PET-OMAD-S (machine-learned potential) gives InBiS2 (P2_1/m) an incompressibility of 43 GPa.

EAM (force field) gives Fe4PdNi5 (Pmmm) an incompressibility of 142 GPa.

Stillinger-Weber (force field) predicts that Cd3Hg2SeS4 (Imm2) has an incompressibility of 62 GPa.

DFT-PBEsol predicts that V3W2Mo3 (Immm) has an incompressibility of 262 GPa.

DFT-PBEsol predicts that SrLa4 (I4/mmm) has an incompressibility of 22 GPa.

rigid-ion Morse (force field) predicts that SrCa3Ge2O8 (Amm2) has an incompressibility of 153 GPa.

PET-MAD-S 1.6 (machine-learned potential) gives In6Al7 (R-3m) an incompressibility of 57 GPa.

DFT-HSE06 predicts that InGaAsP (P1) has an incompressibility of 65 GPa.

PET-MAD-S 1.6 (machine-learned potential) predicts that Be3Zn3SiGe5As12 (C2) has an incompressibility of 69 GPa.

SevenNet-0+D3(BJ) (machine-learned potential) predicts that Cs2MgMnF6 (P4/mmm) has an incompressibility of 60 GPa.

SevenNet-l3i5 (machine-learned potential) gives Mg3In2Ga (Cmmm) an incompressibility of 41 GPa.

MACE-MPA-0 (machine-learned potential) predicts that La4Hf2TiO12 (R-3) has an incompressibility of 154 GPa.

DFT-PBEsol gives PtPdNi2 (R-3m) an incompressibility of 230 GPa.

SevenNet-l3i5 (machine-learned potential) predicts that Ti3CrCuTe8 (R3m) has an incompressibility of 36 GPa.

PET-OMAD-S+D3(BJ) (machine-learned potential) predicts that In2SiS (P-4m2) has an incompressibility of 54 GPa.

SevenNet-l3i5 (machine-learned potential) gives VCr3Ru4 (Im-3m) an incompressibility of 229 GPa.